r2SCAN with HSE06 band edges run on monoclinic lanthanum niobate, Nb_i, growth conditions giving the lowest defect formation energy finished: formation energy for EF in the middle of the band gap = -0.16 eV
r2SCAN with HSE06 band edges run on CsTa3O6(SeO3)2 (P-3m1), W on Ta's site, site 2d at 1/3 2/3 0.3, in the growth that favours it most finished: formation energy for EF in the middle of the band gap = -0.51 eV
r2SCAN with HSE06 band edges run on monoclinic TiGe2O6 (C2/c), Al_Ti, growth conditions giving the lowest defect formation energy finished: formation energy for EF in the middle of the band gap = 0.99 eV
r2SCAN with HSE06 band edges run on tetragonal SrHfO3 (I4/mcm), N on O's site, site 4a at 0 0 0.25, in the growth that favours it most (remark: The perfect crystal gains by a distortion that a defect or a carrier set off in another calculation, so it is probably unstable at 0 K, and these numbers are for the undistorted form) finished: formation energy for EF in the middle of the band gap = 1.05 eV
r2SCAN with HSE06 band edges run on Ba2HfTiO6 (P4mm), Nb on Hf's site, in the growth that favours it most finished: formation energy for EF in the middle of the band gap = -1.21 eV
r2SCAN with HSE06 band edges run on hexagonal BaSi4O9 (P-6c2), Fe_Si, Wyckoff position 2c at (1/3, 2/3, 0), chemical potential limit giving the lowest defect formation energy finished: formation energy for EF in the middle of the band gap = 0.41 eV
r2SCAN with HSE06 band edges run on BaMo3O10 (P21/c), interstitial Ba, in the growth that favours it most (remark: further charges may be stable) finished: formation energy for EF in the middle of the band gap = 1.96 eV
r2SCAN with HSE06 band edges run on monoclinic Ga2Si2O7 (P21/c), Mg_Ga, growth conditions giving the lowest defect formation energy finished: formation energy for EF in the middle of the band gap = 0.48 eV
r2SCAN with HSE06 band edges run on cubic Ba4Sb6O19 (I23), Ba_i, growth conditions giving the lowest defect formation energy (remark: further charges may be stable) finished: formation energy for EF in the middle of the band gap = 0.23 eV
r2SCAN with HSE06 band edges run on rhombohedral ordered Ba0.5Sr0.5O (R-3m), La_Ba, growth conditions giving the lowest defect formation energy (remark: further charges may be stable) finished: formation energy for EF in the middle of the band gap = -1.66 eV
r2SCAN with HSE06 band edges run on hexagonal BABF (P-62c), vanadium incorporated on the Al sublattice, growth conditions giving the lowest defect formation energy finished: formation energy for EF in the middle of the band gap = 0.57 eV
r2SCAN with HSE06 band edges run on monoclinic V2Te2O9 (P21/c), Te_V, Wyckoff site 4e at -0.0, 0.25, 0.04, growth conditions giving the lowest defect formation energy finished: formation energy for EF in the middle of the band gap = 0.61 eV